Simulation summary

compound; space group; functional; remark; result
FeScTaO5; #14; r²SCAN+U; -; "site magnetic moment (max.) 3.40 μ_B; net magnetization 0.00 T; magnetic energy difference ΔE = E_other − EFM (lowest-energy other order) -3 meV per magnetic atom"
MgPdV2O6; #15; r²SCAN+U; -; "site magnetic moment (max.) 0.73 μ_B; net magnetization 0.00 T; magnetic energy difference ΔE = E_other − EFM (lowest-energy other order) -9 meV per magnetic atom"
Ir4OS7; #10; r²SCAN+rVV10; the magnetic order is undecided; "site magnetic moment (max.) 0.20 μ_B; net magnetization 0.03 T; absolute spin polarisation at the Fermi level 13 %; magnetic energy difference ΔE = E_other − EFM (lowest-energy other order) 0.1 meV per magnetic atom"
CoNi3Be4; #146; r2SCAN; -; "site magnetic moment (max.) 0.88 μ_B; net magnetization 0.00 T; absolute spin polarisation at the Fermi level 0.00 %; magnetic energy difference ΔE = E_other − EFM (lowest-energy other order) -5 meV per magnetic atom"
HoCdMnScO6; F-43m; r²SCAN+U; 4f moments left out; "site magnetic moment (max.) 2.47 μ_B; net magnetization 0.00 T; magnetic energy difference ΔE = E_other − EFM (lowest-energy other order) -21 meV per magnetic atom"
Ag3RuCl6; #12; r²SCAN+rVV10; -; "site magnetic moment (max.) 0.70 μ_B; net magnetization 0.00 T; magnetic energy difference ΔE = E_other − EFM (lowest-energy other order) -5 meV per magnetic atom"
Ca2Cu5Co4AuGe4O24; #16; r2SCAN; -; "site magnetic moment (max.) 0.58 μ_B; net magnetization 0.06 T; magnetic energy difference ΔE = E_other − EFM (lowest-energy other order) 41 meV per magnetic atom"
LaMgNiN3; #129; r2SCAN; the magnetic order is undecided; "site magnetic moment (max.) 0.76 μ_B; net magnetization 0.16 T; absolute spin polarisation at the Fermi level 14 %; magnetic energy difference ΔE = E_other − EFM (lowest-energy other order) 0.0 meV per magnetic atom"